First-principles data

MnV₅B₈ (space group C2) (under biaxial strain of -1% in the (100) plane) was studied in PBEsol (remark: doubtful), where its largest local magnetic moment (spin contribution) equals 0.235 μB.